Formula & Space group & Theory & Result \\
\hline
tetragonal Cs2WNBr5 & I4mm & DFT-HSE06 & calculated band gap E_g 2.06 eV \\
PrNbRu2 & P4/mmm & DFT-r2SCAN & density 9.67 g/cc; density of states at the Fermi level 0.70 per eV per atom \\